Calculated properties

r2SCAN+rVV10 run on GaAg₂Rb₃S₄ (Pna2₁) finished: density = 3.77 g/cm³, energy above competing phases = 29 meV/atom, cohesive energy = 3.37 eV/atom
r²SCAN run on YDyO₂S (P3m1), temperature: 300 finished: lattice thermal conductivity in its best direction at 300 K by the Boltzmann equation in r2SCAN = 16.08 W/(m K), mean lattice thermal conductivity with one isotope of each element at 300 K by the Boltzmann equation in r2SCAN = 14.30 W/(m K), share of the heat-carrying phonons' scattering that is by four-phonon collisions at 300 K by the Boltzmann equation in r2SCAN = 4.0 %, free path beyond which half of the heat is carried at 300 K by the Boltzmann equation in r2SCAN = 70.2 nm, lattice thermal conductivity along a at 300 K by the Boltzmann equation in r2SCAN = 16.08 W/(m K), lattice thermal conductivity along b at 300 K by the Boltzmann equation in r2SCAN = 16.08 W/(m K)
r²SCAN run on hafnium titanate (Pnc2) finished: volume = 11 Å³ per atom
r2SCAN+rVV10 run on K2HfReO6 (Fm-3m) finished: energy above competing phases = -12 meV/atom